LDA gives Mg₂CdZn₄O₇ in R3m, no. 160 a theoretical widest DOS gap near the Fermi level EF of 0.560 eV and a theoretical electronic gap between occupied and empty levels of 0.560 eV.
HSE06 predicts that the point defect Se_Sb in RaCdSbF in P4/nmm, no. 129 (1 out of 8) has a theoretical widest DOS gap near the Fermi level EF of 0.715 eV and a theoretical electronic gap between occupied and empty levels of 0.000 eV.
rVV10 predicts that Te substituting for S (site 6 of 8) in AsS2 in P21 (3.12% Te) has a theoretical widest DOS gap near the Fermi level EF of 0.949 eV and a theoretical electronic gap between occupied and empty levels of 0.949 eV.
HSE06 predicts that Cl substituting for Se (next to 3 Mg and 1 Zn) in MgZn5S4Se2 in P3m1 (1 in 6) has a theoretical widest DOS gap near the Fermi level EF of 2.358 eV and a theoretical electronic gap between occupied and empty levels of 0.000 eV.
HSE06 gives CsRbS2 in Imm2 a theoretical widest DOS gap near the Fermi level EF of 2.775 eV and a theoretical electronic gap between occupied and empty levels of 2.775 eV.
HSE06 gives Zn substituting for Cd in CdAs2 in I4122 (1 in 8) a theoretical widest DOS gap near the Fermi level EF of 0.939 eV and a theoretical electronic gap between occupied and empty levels of 0.939 eV. Experimentally, undoped CdAs2 (tetragonal, I4122) has a band gap of 1.0 eV.
N12-SX predicts that the neutral point defect Al_Ga (site 2 of 4) in ordered Ga₀.₅Al₀.₅P₀.₈₇₅As₀.₁₂₅ in P1, no. 1 (32-atom simulation cell) has a theoretical widest DOS gap near the Fermi level EF of 2.312 eV and a theoretical electronic gap between occupied and empty levels of 2.312 eV.
DSH predicts that the neutral point defect V_Zn (site 1 of 4) in zinc monoxide in R3m, no. 160 (32-atom simulation cell) (remark: doubtful) has a theoretical widest DOS gap near the Fermi level EF of 1.655 eV. Experimentally, undoped ZnO (wurtzite, P63mc) has a band gap of 3.37 eV (bulk).
r2SCAN+rVV10 gives ordered Sn₀.₀₆₂₅Si₀.₄₃₇₅Ge₀.₅ in P-4m2, no. 115 a theoretical widest DOS gap near the Fermi level EF of 0.448 eV and a theoretical electronic gap between occupied and empty levels of 0.448 eV.
GW (G0W0@r2SCAN) gives AlAsSe₃ in C2/m, no. 12 a theoretical widest DOS gap near the Fermi level EF of 1.838 eV and a theoretical electronic gap between occupied and empty levels of 1.838 eV.
vdW-DF2 gives BaSiP₂O₈ in C2/m, no. 12 a theoretical widest DOS gap near the Fermi level EF of 5.433 eV and a theoretical electronic gap between occupied and empty levels of 5.433 eV.
HSE06 predicts that the point defect Tl_Sn in SnTi₃O₇ in P2₁/m, no. 11 (1 out of 4) has a theoretical widest DOS gap near the Fermi level EF of 1.284 eV, a theoretical electronic gap between occupied and empty levels of 1.284 eV, a total spin moment ms of the cell of 1 μ_B and a maximum local spin moment of 0.176 μ_B.